Simulation summary

Crystal  Space group  Theory  Shortest interatomic distance involving Sn [Å]
SnSi₂ (tin silicide)  #6  PBEsol  2.534